Relaxed structures from a DFT study of an extra O atom in amorphous Ru46W28N26

They can include metastable forms, forms that only their symmetry keeps from distorting, and reference structures, such as a clean host or a free molecule. Many lattices were held, and may come from another functional. Learned potentials proposed many of the starting structures, and made any amorphous part.

A cell of the glass with one added O atom (28 N, 1 O, 50 Ru and 30 W atoms), relaxed in r2SCAN:
109
Lattice="11.0141 -0.0041 -0.1712 -0.0059 10.9974 -0.078 -0.1686 -0.0819 11.3124" pbc="T T T"
Ru 10.659 9.61 -0.058
Ru 7.936 2.966 0.013
Ru 7.658 5.641 0.079
Ru 9.634 0.955 0.236
O 10.086 3.119 0.417
W 4.444 6.739 0.547
W 6.014 0.987 0.678
Ru 4.634 9.731 0.704
Ru 3.349 4.084 0.935
N 5.892 8.129 0.947
Ru 3.307 1.445 0.964
W 1.546 5.64 0.958
Ru 8.273 10.034 1.118
Ru 1.938 10.322 1.141
N 0.466 0.96 1.2
N 5.915 5.441 1.157
N 2.616 7.307 1.275
Ru 1.038 2.892 1.399
N 8.988 6.596 1.379
W 9.883 4.807 1.569
W 6.741 3.907 2.178
Ru 8.173 1.523 2.314
W 0.844 8.142 2.261
W 10.6 10.909 2.439
N 6.12 1.788 2.534
Ru 9.387 8.218 2.543
N 8.781 3.462 2.646
N 0.508 5.931 2.612
Ru 3.68 8.225 2.749
Ru 6.341 8.698 2.733
Ru 4.616 5.481 2.907
Ru 4.322 2.833 3.044
Ru 7.48 6.321 3.003
W 4.183 10.942 2.956
Ru 2.091 4.249 3.34
Ru 2.064 1.616 3.394
Ru 10.622 2.807 3.408
W 8.152 10.336 3.719
Ru 1.792 9.975 3.827
N 6.072 10.449 3.765
N 1.942 7.923 3.948
Ru 10.201 5.829 3.983
N 9.959 0.055 4.5
W 6.148 1.404 4.565
W 8.399 4.058 4.578
Ru 5.915 4.186 4.676
Ru 5.72 7.04 4.769
Ru 0.02 8.21 4.909
W 8.37 7.618 5.077
Ru 8.889 1.662 5.183
N 1.996 4.617 5.347
Ru 3.424 8.256 5.287
Ru 3.477 0.187 5.53
W 0.607 0.911 5.455
W 3.23 2.917 5.479
Ru 3.791 5.497 5.556
N 8.757 5.7 5.601
W 5.683 9.56 5.584
N 7.946 9.58 5.623
N 5.218 2.628 5.79
W 0.144 3.723 5.848
W 1.317 6.472 6.088
W 9.912 9.973 6.222
Ru 1.603 9.617 6.422
N 1.55 2.429 6.669
W 6.794 5.838 6.715
Ru 7.081 3.019 6.767
Ru 7.309 0.181 6.955
N 7.904 7.462 7.123
Ru 9.24 4.689 7.287
Ru 10.21 7.57 7.321
W 4.993 1.212 7.405
N 0.275 5.314 7.366
W 4.178 6.96 7.437
N -0.108 0.511 7.532
Ru 3.955 9.653 7.493
W 9.432 1.99 7.687
W 1.97 0.83 7.879
Ru 4.466 4.106 8.013
Ru 6.316 8.32 7.959
N 9.54 9.287 8.052
Ru 1.89 7.817 8.284
W 0.806 3.563 8.43
N 5.949 2.809 8.498
N 8.566 0.498 8.688
N 2.662 4.089 8.676
W 0.369 9.86 8.836
N 3.777 0.731 8.978
W 7.408 4.201 9.046
Ru 8.324 6.773 9.007
N 10.69 2.273 9.255
Ru 5.798 6.113 9.274
Ru 0.275 6.083 9.373
W 7.086 1.419 9.487
Ru 5.395 10.471 9.513
Ru 2.976 5.762 9.721
W 8.56 9.786 9.705
Ru 3.179 2.552 9.827
Ru 4.069 8.174 9.781
Ru 9.765 3.96 9.893
W 2.838 10.338 10.129
Ru 0.952 1.088 10.572
Ru 6.704 8.17 10.591
N 7.019 10.747 10.754
Ru 1.563 7.96 10.872
Ru 5.334 4.085 10.956
N 10.696 5.403 11.05
W 9.689 7.22 11.054
N 4.627 2.197 11.162

A cell of the glass after its guest was taken out (28 N, 50 Ru and 30 W atoms), relaxed in r2SCAN:
108
Lattice="11.0141 -0.0041 -0.1712 -0.0059 10.9974 -0.078 -0.1686 -0.0819 11.3124" pbc="T T T"
Ru 10.673 9.633 -0.061
Ru 7.93 3.049 0.163
Ru 7.6 5.714 0.156
Ru 9.694 1.091 0.276
W 4.398 6.749 0.529
W 6.013 0.983 0.696
Ru 4.659 9.735 0.668
Ru 3.319 1.452 0.927
Ru 3.306 4.083 0.914
W 1.491 5.628 0.936
N 5.866 8.107 0.957
Ru 8.293 10.077 1.119
Ru 1.972 10.305 1.137
N 0.509 0.94 1.187
N 5.842 5.46 1.166
N 2.576 7.303 1.241
Ru 0.914 2.873 1.35
W 9.868 4.729 1.449
N 9.016 6.575 1.384
W 6.652 3.951 2.22
W 0.828 8.138 2.239
Ru 8.124 1.521 2.345
W 10.591 10.897 2.433
N 8.721 3.469 2.543
N 6.037 1.713 2.584
N 0.509 5.885 2.608
Ru 9.355 8.193 2.559
Ru 3.647 8.278 2.698
Ru 6.316 8.738 2.724
Ru 4.552 5.514 2.921
W 4.234 -0.007 3.02
Ru 4.3 2.862 3.035
Ru 7.361 6.347 3.044
Ru 10.536 2.826 3.345
Ru 2.008 4.233 3.297
Ru 2.029 1.609 3.356
W 8.145 10.334 3.728
Ru 1.774 9.993 3.822
N 6.084 10.454 3.818
N 1.937 7.958 3.915
Ru 10.211 5.786 3.966
N 9.944 0.076 4.496
W 6.106 1.425 4.626
W 8.388 4.057 4.558
Ru 5.894 4.232 4.701
Ru 5.705 7.038 4.826
Ru 0.009 8.197 4.885
W 8.38 7.611 5.088
Ru 8.862 1.681 5.181
N 1.948 4.574 5.312
Ru 3.417 8.238 5.253
W 0.61 0.907 5.442
W 3.214 2.91 5.427
Ru 3.494 0.182 5.528
Ru 3.705 5.516 5.502
N 8.769 5.674 5.617
W 5.697 9.558 5.623
N 7.944 9.582 5.638
W 0.126 3.685 5.83
N 5.191 2.683 5.856
W 1.298 6.449 6.088
W 9.909 9.972 6.211
Ru 1.601 9.599 6.396
N 1.568 2.405 6.649
Ru 7.096 3.091 6.817
W 6.835 5.842 6.775
Ru 7.29 0.207 6.994
N 7.94 7.466 7.143
Ru 9.303 4.734 7.346
Ru 10.165 7.573 7.307
W 5.007 1.249 7.439
N 0.33 5.223 7.359
W 4.193 6.934 7.407
N -0.091 0.502 7.493
Ru 3.945 9.627 7.486
W 9.463 1.997 7.683
W 1.998 0.792 7.86
Ru 4.558 4.128 7.976
Ru 6.327 8.331 7.97
N 9.556 9.302 8.053
Ru 1.88 7.792 8.259
W 0.876 3.513 8.414
N 6.053 2.877 8.597
N 2.73 4.071 8.603
N 8.591 0.495 8.668
W 0.393 9.849 8.815
N 3.8 0.743 8.989
Ru 8.338 6.833 9.064
N 10.762 2.178 9.226
W 7.56 4.196 9.172
Ru 0.244 6.025 9.335
Ru 5.854 6.106 9.281
Ru 5.433 10.495 9.498
W 7.184 1.46 9.555
Ru 2.987 5.746 9.654
W 8.588 9.812 9.714
Ru 3.237 2.563 9.788
Ru 4.081 8.167 9.759
Ru 9.878 3.689 10.097
W 2.859 10.328 10.105
Ru 0.96 1.069 10.544
Ru 6.693 8.213 10.605
Ru 1.529 7.953 10.839
N 7.048 10.781 10.765
Ru 5.315 4.11 10.957
N 10.682 5.317 10.979
W 9.718 7.215 11.084
N 4.647 2.208 11.167

A cell of the glass with one added O atom (28 N, 1 O, 50 Ru and 30 W atoms), relaxed in r2SCAN:
109
Lattice="11.0141 -0.0041 -0.1712 -0.0059 10.9974 -0.078 -0.1686 -0.0819 11.3124" pbc="T T T"
Ru 9.395 1.024 0.113
Ru 7.447 5.725 0.118
Ru 7.891 3.102 0.172
Ru 10.662 9.591 0.174
W 4.343 6.721 0.555
W 5.908 0.99 0.664
Ru 4.862 9.574 0.709
Ru 3.203 1.48 0.874
Ru 3.36 4.135 0.884
W 1.433 5.61 0.945
N 5.608 5.191 0.983
N 5.951 7.908 1.013
Ru 8.171 10.077 1.081
N 0.034 1.335 1.172
Ru 2.156 10.151 1.188
Ru 0.985 3.022 1.276
N 2.57 7.279 1.325
W 9.737 4.806 1.438
N 8.862 6.632 1.354
W 6.701 4.032 2.24
Ru 7.974 1.539 2.335
W 0.841 8.085 2.272
W 10.652 0.049 2.482
N 8.732 3.412 2.547
Ru 9.363 8.267 2.481
N 5.88 1.535 2.582
N 0.471 5.894 2.614
Ru 3.646 8.304 2.714
Ru 6.348 8.657 2.779
W 4.265 -0.018 2.934
Ru 4.629 5.51 2.9
Ru 4.335 2.859 2.988
Ru 7.523 6.327 2.97
Ru 2.024 1.597 3.257
Ru 10.57 2.876 3.298
Ru 2.056 4.224 3.28
W 8.185 10.341 3.681
Ru 1.726 9.969 3.839
N 6.121 10.388 3.835
Ru 10.172 5.831 3.959
N 1.874 7.906 4.028
N 9.923 0.158 4.453
W 6.059 1.359 4.608
W 8.363 4.072 4.558
Ru 5.87 4.193 4.712
Ru 5.695 7.008 4.81
Ru -0.067 8.27 4.854
W 8.359 7.66 5.062
Ru 8.813 1.712 5.174
W 0.612 0.945 5.311
N 1.947 4.582 5.26
Ru 3.418 8.253 5.268
W 3.231 2.919 5.399
Ru 3.494 0.155 5.476
Ru 3.703 5.512 5.47
N 8.77 5.706 5.592
W 5.706 9.554 5.629
N 7.968 9.63 5.621
W 0.109 3.73 5.795
N 5.231 2.664 5.861
W 1.298 6.468 5.969
W 9.888 10.041 6.169
Ru 1.564 9.604 6.415
N 1.536 2.448 6.572
W 6.879 5.88 6.737
Ru 7.106 3.156 6.859
Ru 7.271 0.228 7.021
O 10.856 0.681 7.093
N 7.967 7.517 7.106
Ru 10.219 7.603 7.246
Ru 9.339 4.821 7.327
N 0.367 5.267 7.327
W 4.239 6.965 7.348
W 5.002 1.299 7.405
Ru 3.953 9.631 7.486
W 2.085 0.868 7.659
W 9.43 2.09 7.69
Ru 4.498 4.188 7.898
Ru 6.415 8.435 7.962
N 9.597 9.355 8.021
Ru 1.916 7.671 8.181
W 0.855 3.548 8.426
N 8.605 0.519 8.642
N 2.705 4.091 8.59
N 6.015 3.04 8.723
N 3.831 0.762 8.925
Ru 8.355 6.896 9.032
Ru 5.876 6.162 9.143
N 1.337 10.853 9.084
N 10.779 2.149 9.229
W 7.65 4.266 9.184
W 0.242 9.34 9.245
Ru 0.224 6.019 9.32
W 7.179 1.547 9.473
Ru 5.479 10.477 9.512
Ru 3.154 2.546 9.739
Ru 3.007 5.735 9.685
W 8.497 9.796 9.666
Ru 4.074 8.171 9.76
Ru 9.898 3.643 10.118
W 2.982 10.386 10.174
Ru 5.334 4.008 10.591
Ru 6.652 8.196 10.618
N 7.104 -0.024 10.808
Ru 0.841 0.987 10.751
Ru 1.598 7.829 10.815
N 10.599 5.332 11.002
W 9.66 7.205 11.074
N 4.54 2.207 11.166

A cell of the glass after its guest was taken out (28 N, 50 Ru and 30 W atoms), relaxed in r2SCAN:
108
Lattice="11.0141 -0.0041 -0.1712 -0.0059 10.9974 -0.078 -0.1686 -0.0819 11.3124" pbc="T T T"
N 4.711 2.335 -0.045
Ru 9.407 1.028 0.1
Ru 7.434 5.734 0.139
Ru 10.665 9.6 0.106
Ru 7.883 3.109 0.17
W 4.317 6.737 0.561
W 5.935 0.99 0.655
Ru 4.863 9.586 0.682
Ru 3.194 1.487 0.9
Ru 3.357 4.174 0.929
W 1.405 5.621 0.948
N 5.596 5.201 1.006
N 5.939 7.908 0.998
Ru 8.19 10.064 1.085
Ru 2.152 10.16 1.134
N 0.05 1.333 1.155
Ru 0.996 3.025 1.279
N 2.544 7.31 1.299
W 9.716 4.806 1.428
N 8.861 6.63 1.363
W 0.821 8.117 2.229
Ru 7.993 1.54 2.328
W 6.691 4.016 2.256
W 10.638 0.034 2.449
Ru 9.357 8.248 2.506
N 5.897 1.598 2.567
N 8.724 3.415 2.557
N 0.461 5.913 2.608
Ru 3.625 8.337 2.71
Ru 6.322 8.655 2.763
W 4.267 0.016 2.893
Ru 4.656 5.523 2.923
Ru 4.296 2.869 3.033
Ru 7.487 6.326 2.997
Ru 2.017 1.589 3.275
Ru 10.567 2.871 3.289
Ru 2.033 4.208 3.328
W 8.163 10.342 3.664
Ru 1.706 10 3.834
N 6.104 10.403 3.798
Ru 10.2 5.795 3.963
N 1.886 7.98 3.961
N 9.93 0.114 4.423
W 6.052 1.357 4.593
W 8.376 4.059 4.566
Ru 5.875 4.188 4.746
Ru 5.679 7.005 4.835
Ru -0.014 8.222 4.866
W 8.377 7.66 5.057
Ru 8.9 1.689 5.21
N 1.93 4.48 5.329
Ru 3.355 8.222 5.29
Ru 3.495 0.098 5.424
W 0.573 0.937 5.37
W 3.226 2.852 5.432
Ru 3.662 5.484 5.455
N 8.772 5.701 5.594
W 5.685 9.563 5.596
N 7.92 9.615 5.591
W 0.057 3.674 5.83
N 5.244 2.654 5.868
W 1.287 6.389 6.032
W 9.906 9.987 6.114
Ru 1.54 9.699 6.455
N 1.421 2.334 6.684
W 6.884 5.888 6.744
Ru 7.13 3.115 6.864
Ru 7.298 0.176 6.986
N 7.981 7.512 7.112
Ru 9.327 4.82 7.342
W 4.218 6.931 7.344
Ru 10.198 7.579 7.253
N 0.36 5.205 7.36
W 5.029 1.343 7.467
Ru 3.965 9.591 7.478
W 2.417 0.942 7.639
W 9.401 2.054 7.649
Ru 4.491 4.199 7.933
Ru 6.406 8.425 7.944
N 9.597 9.356 7.98
Ru 1.905 7.71 8.174
W 0.851 3.536 8.469
N 8.614 0.483 8.601
N 2.692 4.111 8.605
N 6.008 3.015 8.716
N 1.349 0.003 9.036
Ru 8.352 6.89 9.044
N 3.955 0.883 9.097
N 10.759 2.075 9.139
Ru 5.87 6.165 9.146
W 0.279 9.458 9.141
W 7.631 4.263 9.196
Ru 0.202 6.024 9.339
W 7.21 1.535 9.466
Ru 5.505 10.476 9.499
W 8.513 9.786 9.646
Ru 2.992 5.762 9.683
Ru 4.075 8.179 9.748
Ru 3.174 2.613 9.817
Ru 9.905 3.587 10.095
W 2.963 10.413 10.078
Ru 5.335 4.028 10.608
Ru 6.646 8.206 10.606
Ru 0.854 1.015 10.715
N 7.153 -0.028 10.812
Ru 1.584 7.863 10.784
N 10.576 5.302 11.005
W 9.653 7.216 11.079

A cell of the glass after its guest was taken out (28 N, 50 Ru and 30 W atoms), relaxed in r2SCAN:
108
Lattice="11.0141 -0.0041 -0.1712 -0.0059 10.9974 -0.078 -0.1686 -0.0819 11.3124" pbc="T T T"
W 9.858 7.309 -0.195
Ru 10.682 9.638 -0.052
Ru 7.963 3.059 0.209
Ru 7.532 5.724 0.165
Ru 9.713 1.106 0.288
W 4.364 6.747 0.536
W 6 0.963 0.718
Ru 4.726 9.7 0.65
Ru 3.294 1.469 0.904
Ru 3.309 4.1 0.869
W 1.463 5.614 0.92
N 5.887 8.042 0.979
N 5.722 5.337 1.068
Ru 8.289 10.092 1.112
N 0.535 0.922 1.196
N 2.548 7.293 1.241
Ru 2.02 10.271 1.152
Ru 0.929 2.86 1.342
W 9.83 4.753 1.438
N 8.942 6.592 1.407
W 6.657 3.975 2.234
W 0.816 8.13 2.238
Ru 8.093 1.524 2.364
W 10.586 10.896 2.432
N 5.97 1.663 2.614
N 8.709 3.47 2.568
N 0.493 5.885 2.605
Ru 9.342 8.209 2.574
Ru 3.619 8.322 2.658
Ru 6.31 8.729 2.742
Ru 4.616 5.529 2.914
W 4.264 0.026 2.998
Ru 4.302 2.888 3.017
Ru 7.383 6.338 3.049
Ru 2.043 1.593 3.348
Ru 10.529 2.829 3.334
Ru 1.993 4.231 3.264
W 8.131 10.332 3.733
Ru 1.741 9.994 3.845
N 6.09 10.46 3.844
N 1.917 7.964 3.924
Ru 10.195 5.789 3.965
N 9.93 0.086 4.493
W 8.372 4.053 4.589
W 6.048 1.434 4.671
Ru 5.885 4.221 4.733
Ru 5.706 7.025 4.851
Ru -0.018 8.215 4.877
W 8.385 7.628 5.098
Ru 8.842 1.676 5.195
Ru 3.423 8.241 5.223
N 1.923 4.556 5.275
W 0.594 0.916 5.444
W 3.202 2.911 5.399
Ru 3.666 5.526 5.448
Ru 3.5 0.172 5.526
N 8.783 5.685 5.619
W 5.706 9.571 5.636
N 7.937 9.599 5.653
W 0.116 3.681 5.824
N 5.17 2.736 5.971
W 1.304 6.454 6.055
W 9.899 9.989 6.219
Ru 1.595 9.586 6.391
N 1.573 2.407 6.646
W 6.872 5.84 6.782
Ru 7.14 3.114 6.881
Ru 7.258 0.246 7.031
N 7.948 7.482 7.154
Ru 9.355 4.778 7.342
Ru 10.168 7.591 7.302
W 4.965 1.227 7.427
N 0.381 5.226 7.356
W 4.176 6.933 7.372
N -0.091 0.497 7.488
Ru 3.93 9.601 7.485
W 9.48 2.016 7.693
Ru 4.597 4.118 7.838
W 1.988 0.781 7.857
Ru 6.317 8.338 7.953
N 9.556 9.315 8.067
Ru 1.872 7.77 8.246
W 0.932 3.528 8.41
N 2.793 4.063 8.562
N 8.598 0.518 8.671
N 6.102 3.032 8.797
W 0.396 9.841 8.82
N 3.798 0.691 8.974
Ru 8.351 6.868 9.073
N 10.826 2.162 9.199
W 7.692 4.249 9.216
Ru 5.871 6.098 9.225
Ru 0.219 6.02 9.335
Ru 5.459 10.488 9.475
W 7.208 1.51 9.57
Ru 3.246 2.53 9.741
Ru 2.984 5.716 9.66
W 8.586 9.842 9.729
Ru 4.085 8.131 9.751
Ru 9.949 3.626 10.131
W 2.874 10.296 10.115
Ru 0.961 1.028 10.55
Ru 6.68 8.208 10.614
Ru 5.368 4.013 10.805
Ru 1.52 7.933 10.828
N 7.055 10.836 10.752
N 10.633 5.326 10.985
N 4.63 2.156 11.159

A cell of the glass after its guest was taken out (28 N, 50 Ru and 30 W atoms), relaxed in r2SCAN:
108
Lattice="11.0141 -0.0041 -0.1712 -0.0059 10.9974 -0.078 -0.1686 -0.0819 11.3124" pbc="T T T"
N 4.763 2.335 -0.078
Ru 9.428 1.011 0.105
Ru 7.887 3.097 0.143
Ru 7.521 5.725 0.143
Ru 10.675 9.6 0.072
W 4.327 6.752 0.542
W 5.969 0.986 0.656
Ru 4.799 9.643 0.668
Ru 3.235 1.491 0.896
Ru 3.319 4.152 0.949
W 1.421 5.638 0.95
N 5.893 7.988 0.99
N 5.751 5.393 1.108
Ru 8.228 10.049 1.103
Ru 2.12 10.188 1.136
N 0.08 1.303 1.152
Ru 0.96 3.028 1.278
N 2.552 7.324 1.288
W 9.769 4.783 1.436
N 8.928 6.607 1.375
W 6.645 3.977 2.227
W 0.817 8.128 2.225
Ru 8.037 1.516 2.31
W 10.614 0.013 2.438
N 8.694 3.433 2.515
Ru 9.344 8.209 2.535
N 5.93 1.657 2.556
N 0.47 5.92 2.608
Ru 3.619 8.352 2.717
Ru 6.295 8.692 2.756
W 4.264 0.036 2.909
Ru 4.589 5.524 2.93
Ru 4.268 2.879 3.024
Ru 7.4 6.344 3.03
Ru 2 1.592 3.264
Ru 10.545 2.867 3.289
Ru 1.996 4.211 3.349
W 8.154 10.338 3.675
Ru 1.718 9.999 3.829
N 6.097 10.429 3.798
N 1.893 7.984 3.949
Ru 10.221 5.775 3.978
N 9.935 0.092 4.429
W 8.38 4.051 4.539
W 6.076 1.382 4.578
Ru 5.879 4.219 4.719
Ru 5.671 7.021 4.84
Ru 0.002 8.204 4.866
W 8.372 7.637 5.059
Ru 8.923 1.694 5.202
Ru 3.349 8.215 5.298
Ru 3.491 0.1 5.421
W 0.577 0.944 5.355
W 3.222 2.838 5.427
N 1.926 4.455 5.364
Ru 3.643 5.486 5.445
N 8.767 5.68 5.598
W 5.68 9.574 5.6
N 7.927 9.594 5.592
N 5.23 2.662 5.832
W 0.038 3.665 5.848
W 1.277 6.366 6.044
W 9.93 9.967 6.118
Ru 1.537 9.71 6.456
N 1.408 2.32 6.689
Ru 7.143 3.078 6.825
W 6.873 5.87 6.755
Ru 7.338 0.17 6.967
N 7.978 7.485 7.123
Ru 10.182 7.558 7.261
Ru 9.29 4.787 7.362
N 0.323 5.2 7.362
W 4.227 6.9 7.357
W 5.055 1.34 7.46
Ru 3.964 9.583 7.476
W 2.434 0.946 7.635
W 9.41 2.043 7.651
Ru 6.384 8.378 7.942
Ru 4.498 4.184 7.95
N 9.579 9.334 7.972
Ru 1.91 7.725 8.153
W 0.848 3.531 8.466
N 8.631 0.471 8.614
N 6.019 2.936 8.573
N 2.69 4.109 8.599
N 1.333 0.034 9.021
N 3.962 0.896 9.087
Ru 8.333 6.873 9.064
W 0.281 9.472 9.107
N 10.75 2.104 9.17
W 7.546 4.226 9.178
Ru 5.85 6.137 9.215
Ru 0.212 6.03 9.335
W 7.208 1.497 9.466
Ru 5.498 10.475 9.486
W 8.524 9.766 9.648
Ru 2.986 5.774 9.665
Ru 4.068 8.195 9.733
Ru 3.209 2.639 9.824
Ru 9.879 3.632 10.079
W 2.955 10.424 10.052
Ru 6.632 8.208 10.608
Ru 0.882 1.037 10.716
N 7.154 -0.081 10.819
Ru 1.587 7.878 10.774
Ru 5.295 4.113 10.857
N 10.611 5.305 10.995
W 9.677 7.214 11.081

A cell of the glass with one added O atom (28 N, 1 O, 50 Ru and 30 W atoms), relaxed in r2SCAN:
109
Lattice="11.3067 -0.0212 -0.0807 -0.0203 11.3028 0.05 -0.0809 0.0472 10.9333" pbc="T T T"
N 4.596 4.912 0.208
W 8.971 8.317 0.201
Ru 6.204 7.697 0.378
W 2.742 4.008 0.691
W 6.581 4.788 0.663
N 9.448 1.041 0.888
Ru 1.291 1.758 0.873
W 3.572 9.027 0.918
N 7.904 3.275 1.14
Ru 1.657 6.723 1.107
N 8.181 9.897 1.184
Ru 6.104 10.227 1.218
Ru 0.213 4.617 1.308
W 4.158 1.531 1.444
W 0.366 8.814 1.351
Ru 9.202 6.105 1.536
N 4.234 10.865 1.472
O 5.484 3.118 1.6
Ru 4.203 6.453 1.592
N 9.898 7.949 2.083
W 8.611 0.076 2.289
Ru 6.732 1.666 2.383
Ru 1.517 11.029 2.533
N 10.287 3.767 2.6
Ru 10.939 1.91 2.72
Ru 6.622 6.018 2.686
W 7.954 8.394 2.688
Ru 5.144 8.428 2.916
Ru 2.431 2.359 3.05
W 8.378 3.89 3.001
Ru 2.287 5.091 3.019
N 0.051 9.88 3.009
W 4.587 3.838 3.237
Ru 2.614 7.868 3.232
Ru 0.021 6.839 3.315
W 3.67 10.529 3.497
Ru 6.554 10.637 3.857
N 8.58 9.872 4.006
N 9.288 1.444 4.099
Ru 4.385 6.315 4.242
Ru 10.394 11.031 4.176
Ru 4.853 1.453 4.295
W 0.059 4.357 4.265
Ru 8.692 6.2 4.272
Ru 0.848 9.037 4.645
W 7.373 2.033 4.826
Ru 6.738 4.58 5.006
Ru 0.801 1.633 5.067
Ru 6.537 7.545 5.069
Ru 2.363 3.69 5.228
N 4.706 4.419 5.163
W 9.589 8.584 5.22
W 1.843 6.591 5.391
Ru 4.194 8.732 5.36
N 3.973 11.164 5.416
N 6.106 9.449 5.479
Ru 10.699 6.116 5.902
Ru 9.029 4.089 6.02
Ru 9.783 1.546 6.073
N 7.666 0.709 6.444
N 1.473 0.13 6.472
W 3.09 1.264 6.493
W 5.772 11.22 6.479
Ru 5.143 3.102 6.682
Ru 0.152 3.577 6.747
W 4.891 5.79 6.721
N 9.08 9.651 6.825
W 11.063 10.43 6.757
N 2.828 5.631 6.893
Ru 7.873 6.399 6.852
Ru 0.674 8.198 7.224
Ru 5.966 8.255 7.401
N 4.802 1.327 7.732
Ru 2.717 3.637 7.733
Ru 3.181 7.593 7.66
W 0.724 1.455 7.941
W 9.338 8 8.02
Ru 2.287 10.223 8.017
Ru 6.821 1.645 8.1
W 7.197 4.232 8.074
W 8.669 11.219 8.086
N 5.55 10.028 8.171
Ru 9.38 2.669 8.317
Ru 9.861 5.132 8.283
W 1.254 5.821 8.258
N 10.916 6.905 8.384
N 10.648 11.248 8.647
Ru 3.132 1.27 9.113
W 5.877 6.573 9.102
W 4.601 3.843 9.375
Ru 4.296 9.033 9.445
N 8.796 9.425 9.359
N 7.329 0.335 9.642
N 6.404 3.021 9.615
N 2.395 4.62 9.562
W 6.817 9.758 9.639
N 3.225 10.652 9.692
N 1.225 1.892 9.808
W 0.422 3.759 9.799
Ru 1.717 8.246 9.779
Ru 10.809 9.627 9.892
Ru 8.121 6.173 9.95
W 3.459 6.401 10.061
Ru 10.427 1.157 10.183
Ru 10.849 6.709 10.373
W 7.964 2.005 10.565
N 3.891 2.473 10.649
Ru 9.382 4.12 10.665
Ru 1.664 10.754 10.844

A cell of the glass after its guest was taken out (28 N, 50 Ru and 30 W atoms), relaxed in r2SCAN:
108
Lattice="11.3067 -0.0212 -0.0807 -0.0203 11.3028 0.05 -0.0809 0.0472 10.9333" pbc="T T T"
W 8.979 8.363 0.249
N 4.62 4.797 0.313
Ru 6.212 7.767 0.387
W 6.587 4.797 0.637
W 2.802 3.922 0.764
N 9.478 1.139 0.939
Ru 1.284 1.706 0.862
W 3.571 8.937 0.866
Ru 1.667 6.685 1.109
N 7.713 3.264 1.17
Ru 6.253 10.415 1.207
Ru 0.217 4.567 1.345
W 0.379 8.785 1.343
N 8.293 9.942 1.316
W 4.214 1.367 1.401
Ru 9.215 6.112 1.541
N 4.236 10.719 1.475
Ru 4.214 6.465 1.58
N 9.911 7.937 2.116
Ru 6.531 1.88 2.216
W 8.553 0.28 2.313
Ru 1.526 10.998 2.536
N 10.203 3.744 2.601
Ru 10.951 1.924 2.7
Ru 6.621 6.036 2.672
W 7.955 8.409 2.733
Ru 5.186 8.437 2.872
Ru 2.492 2.34 3.006
W 8.287 3.919 3.016
Ru 2.321 5.049 3.003
N 0.075 9.839 3.009
W 4.711 3.804 3.207
Ru 2.62 7.837 3.233
Ru 0.064 6.819 3.299
W 3.675 10.478 3.519
Ru 6.511 10.756 3.92
N 9.263 1.372 4.002
N 8.562 9.891 4.048
W 0.035 4.346 4.247
Ru 4.414 6.298 4.231
Ru 10.394 10.971 4.156
Ru 4.831 1.464 4.295
Ru 8.698 6.209 4.273
Ru 0.852 9.019 4.667
W 7.329 2.056 4.772
Ru 6.699 4.647 5.028
Ru 6.556 7.555 5.046
Ru 0.779 1.633 5.059
N 4.662 4.374 5.123
Ru 2.35 3.659 5.2
W 9.556 8.617 5.228
Ru 4.2 8.677 5.343
W 1.834 6.57 5.389
N 6.084 9.464 5.415
N 3.947 11.157 5.416
Ru 10.689 6.108 5.91
Ru 9.746 1.549 6.026
Ru 8.999 4.097 6.008
N 7.679 0.725 6.429
N 1.467 0.142 6.498
W 3.093 1.241 6.518
W 5.776 11.245 6.468
Ru 5.144 3.106 6.667
Ru 0.137 3.578 6.723
W 4.866 5.777 6.72
W 11.048 10.443 6.747
N 2.815 5.619 6.896
Ru 7.894 6.433 6.853
N 9.071 9.641 6.852
Ru 0.659 8.204 7.244
Ru 5.967 8.262 7.361
Ru 3.174 7.584 7.641
N 4.803 1.338 7.726
Ru 2.713 3.635 7.727
W 0.706 1.468 7.96
Ru 6.829 1.66 8.091
W 7.198 4.253 8.059
W 9.336 8.004 8.074
N 5.528 10.026 8.132
Ru 2.239 10.239 8.063
W 8.664 11.226 8.085
Ru 9.373 2.672 8.281
Ru 9.854 5.13 8.289
W 1.264 5.816 8.286
N 10.919 6.89 8.391
N 10.637 11.28 8.666
Ru 3.131 1.269 9.144
W 5.914 6.593 9.08
W 4.597 3.852 9.381
Ru 4.296 9.002 9.406
N 8.793 9.448 9.402
N 7.318 0.348 9.635
N 6.417 3.046 9.589
N 2.439 4.58 9.595
W 6.802 9.778 9.606
N 3.256 10.641 9.694
N 1.265 1.924 9.812
W 0.442 3.778 9.821
Ru 1.742 8.195 9.802
Ru 10.826 9.638 9.879
Ru 8.127 6.177 9.967
W 3.522 6.342 10.07
Ru 10.38 1.216 10.182
Ru 10.84 6.735 10.384
W 7.902 2.026 10.575
N 4.006 2.429 10.712
Ru 9.411 4.08 10.659
Ru 1.694 10.736 10.833
